Simulation summary

pristine W(110), (cyclopentadienyl)tris(dimethylamido)hafnium adsorbed on a full inhibitor layer of N,N-dimethylaniline (bound by PhNMe2 → C8H10N* + ½ H2; 2.0 per nm²), 1.48 nm² cell by optB88-vdW//r2SCAN+rVV10 (remark: not checked against measurements) → molecular adsorption energy, E(surface + molecule) − E(surface) − E(molecule) -1.10 eV
methylated amorphous SiO2 (a model of SiOCH), with 2.8 Si-CH3 and 1.4 OH per nm², tris(acetylacetonato)ruthenium adsorbed on a full inhibitor layer of acetic acid (bound by AcOH + OH* → C2H3O2* + H2O; 0.7 per nm²), 1.45 nm² cell by optB88-vdW//r2SCAN+rVV10 (remark: not checked against measurements; crowded by its periodic images; one patch of a glass that a learned potential made; the slab may have a lower form) → molecular adsorption energy, E(surface + molecule) − E(surface) − E(molecule) -1.43 eV
pristine Ru(0001), butyltrihydroxysilane adsorbed, 1.01 nm² cell by rev-vdW-DF2//r2SCAN+rVV10 (remark: this method missed its lab check on desorption) → molecular adsorption energy, E(surface + molecule) − E(surface) − E(molecule) -1.33 eV
pristine Cu(111), tetraisopropoxohafnium adsorbed on a full inhibitor layer of aniline (bound by aniline → C6H6N* + ½ H2; 5.4 per nm²), 1.48 nm² cell by r2SCAN+rVV10 (remark: not checked against measurements) → molecular adsorption energy, E(surface + molecule) − E(surface) − E(molecule) -0.81 eV
amorphous Si3N4 with 4.3 NH2 and 4.3 NH per nm², butylsilane adsorbed, 1.16 nm² cell by rev-vdW-DF2//r2SCAN+rVV10 (remark: not checked against measurements; one patch of a glass that a learned potential made; the slab has a lower form) → molecular adsorption energy, E(surface + molecule) − E(surface) − E(molecule) -0.60 eV
pristine Mo(110), tetrakis(dimethylamido)hafnium adsorbed on a full inhibitor layer of butanethiol (bound by BuSH → C4H9S* + ½ H2; 5.9 per nm²), 1.54 nm² cell by r2SCAN+rVV10 (remark: not checked against measurements) → molecular adsorption energy, E(surface + molecule) − E(surface) − E(molecule) -0.62 eV
clean TiN(100) surface, bis(ethylbenzene)molybdenum adsorbed on a full inhibitor layer of acetic acid (bound by AcOH → C2H3O2* + ½ H2; 5.6 per nm²), less one molecule per cell,, 1.78 nm² cell by rev-vdW-DF2//r2SCAN+rVV10 (remark: not checked against measurements) → molecular adsorption energy, E(surface + molecule) − E(surface) − E(molecule) -0.84 eV
amorphous Al2O3 with 7.2 OH per nm², pentakis(dimethylamido)tantalum adsorbed, 1.11 nm² cell by rev-vdW-DF2//r2SCAN+rVV10 (remark: not checked against measurements; crowded by its periodic images; includes a rearrangement of the surface; one patch of a glass that a learned potential made; the slab has a lower form) → molecular adsorption energy, E(surface + molecule) − E(surface) − E(molecule) -1.31 eV
amorphous TiO2 with 4.1×10¹⁴ OH/cm², TiCl4 adsorbed on a full inhibitor layer of aniline (bound by aniline + OH* → C6H6N* + H2O; 2.7 per nm²), less one molecule per cell,, 1.46 nm² cell by r2SCAN+rVV10 (remark: not checked against measurements; one patch of a glass that a learned potential made) → molecular adsorption energy, E(surface + molecule) − E(surface) − E(molecule) -1.94 eV
amorphous HfO2 with no terminating surface groups, (dimethylamino)trimethylsilane adsorbed, 1.19 nm² cell by rev-vdW-DF2//r2SCAN+rVV10 (remark: this method missed its lab check on desorption; one patch of a glass that a learned potential made) → molecular adsorption energy, E(surface + molecule) − E(surface) − E(molecule) -1.54 eV